formula & symmetry & functional & computed E$_{gap}$ [eV] \\
\hline
monoclinic Zn3SSeTe & Cm & HSE06 & 1.97 \\